{"formula": "Nb₆Ru₇(101̄1)", "sg": "R3̄m, #166", "case": "8.7 Å thick film", "xc": "r2SCAN meta-GGA", "mean distance to the nearest neighbour [Å]": 2.550, "distance between the film's outermost nuclei [Å]": 8.167, "shortest distance between two atoms [Å]": 2.426}
{"formula": "RbLuO2", "sg": "P63/mmc", "case": "(11-20) surface, 5.1 Å film", "xc": "HSE06 hybrid DFT", "mean distance to the nearest neighbour [Å]": 2.273, "distance between the film's outermost nuclei [Å]": 4.886, "shortest distance between two atoms [Å]": 2.110}